## Fe(BF4)F in C2/c, (100) surface, ending in F over F and FeBF, from the bulk band edges
r²SCAN+U results
electron affinity χ: 2.9 eV